According to RPBE, a single Cr adatom at a close-packed step of Au(100) (remark: the same calculation in r2SCAN+rVV10 missed its lab check on metal adatoms) has an adsorption energy at the step's foot, from the free atom (negative if bound) of -2.647 eV. According to r²SCAN-D4/SMD//B3LYP-D4 with 12 explicit outer waters, the acid dissociation [Bi(C$_5$H$_7$O$_2$)(H$_2$O)$_6$]²⁺ ⇌ [Bi(C$_5$H$_7$O$_2$)(OH)(H$_2$O)$_2$]⁺ + 3 H$_2$O + H⁺ in water (ligand, in any protonation state: acetylacetonate) (remark: the same calculation in ωB97M-V/SMD missed its lab check; the method's mean absolute error on like measurements is 2.6 log units) has a pKa at 25 °C of 1.3. At the HSE06 on r²SCAN geometries level, an H atom (neighbours Ga at 1.55 Å (which has 3 O), Zn at 2.23 Å (4 O); nearest O at 2.40 and 2.64 Å) at an O vacancy holding one H (charge -1; as H on metal; the missing O was bonded to 3 Ga and 1 Zn; nearest metals Ga at 1.6 Å, Ga at 1.7 Å, Ga at 2.3 Å, Zn at 2.6 Å and Ga at 3.4 Å) in amorphous Ga-Zn-O with Ga:Zn = 5:1 (remark: such values missed their lab check, which had only other elements; a learned potential made the glass; metals trap two of the electrons) shows a quadrupole coupling C_Q of ²H of 0.086 MHz and a field-gradient asymmetry η of 0.05. At the DD-r²SCAN level, a hafnium–magnesium defect pair (HfAl–MgAl) in w-AlN (ground-state configuration in each charge state) (remark: not checked against measurements) shows a lowest principal value of the elastic dipole (positive if it expands the crystal) (charge +1, Fermi level at the valence band top) of 16.3 eV, a middle principal value of the elastic dipole (positive if it expands the crystal) (charge +1, Fermi level at the valence band top) of 18.9 eV and a highest principal value of the elastic dipole (positive if it expands the crystal) (charge +1, Fermi level at the valence band top) of 19.1 eV. At the DD-PBE0 level, a substitutional H on an O site in amorphous indium scandium oxide (In/Sc = 5/1) (averaged over sites, Fermi level at E$_C$, chemical potentials from ½O$_2$ and ½H$_2$) (remark: a learned potential made the glass; not checked against measurements; some of its traps are shallow in r2SCAN, and may ionise in a larger cell; at some sites another trap is over 1 eV lower) shows a formation energy (charge -1) of 4.57 eV. According to PBEsol ΔSCF on HSE06 geometries, an O atom (bonded to 2 Si at 1.63 to 1.65 Å with an angle of 124°; 2.6 Å from the defect's centre; 5.9 Å into the amorphous SiO2 from the interface) at an O vacancy (charge 0; 3.4 Å into the amorphous SiO2 from the interface) in a stack of SiO$_2$ on (110) silicon (remark: atoms' shifts narrowly missed their lab check; one small model of the interface) has a core-level O 1s binding-energy shift (relative to the same atom without the defect) of -0.32 eV, an initial-state part of the O 1s shift (relative to the same atom without the defect) of -0.03 eV and a final-state (screening) part of the O 1s shift (relative to the same atom without the defect) of -0.29 eV. At the HISS level, V_O + H near the Al$_2$O$_3$/Ge(001) interface (depth 0.4 Å into a-Al$_2$O$_3$ above interface 1, the upper Ge(001) face) (remark: one site in one model; includes a wider rearrangement of the stack; not checked against measurements) shows a passivation reaction energy (negative if exothermic) exchanging atoms with H2 molecules (Fermi level at mid-gap of Ge) of -1.24 eV. At the harmonic transition-state theory on r²SCAN+rVV10//rev-vdW-DF2 level, Si$_2$H$_6$(ad) → 2 SiH$_3$(ad) on Si-terminated Mo$_3$Si(110), precovered with 7.4 Br per nm² (1.35 nm² of surface per periodic cell) (remark: the same calculation in rev-vdW-DF2 missed its lab check on clean surfaces' barriers; the saddle has no imaginary mode on a rigid slab; the layer rearranges into a higher form than its reference, and a lower one may exist; the saddle is mainly another motion than the bond's breaking) shows a log10 of the forward rate constant in s⁻¹ (200 °C) of -26.5, a log10 of the forward rate constant in s⁻¹ (300 °C) of -20.3, a log10 of the forward rate constant in s⁻¹ (400 °C) of -15.9 and a log10 of the reaction probability per collision from the gas (300 °C, if the layer doesn't block it) of -32.8.